DFT results

DFT-PBEsol gives Au2InZn3 [P-4m2] a Young's modulus (Hill average) of 12.62 GPa and a Poisson's ratio (Hill average) of 0.477.

DFT-PBEsol gives CsNaHgF6 [P312] (remark: doubtful: the cell is unstable against strain in DFT) a Young's modulus (Hill average) of 16.31 GPa, a Poisson's ratio (Hill average) of 0.361, a longitudinal speed of sound in a polycrystal of 2.572 km/s, a transverse speed of sound in a polycrystal of 1.198 km/s and an elastic Debye temperature of 146.1 K.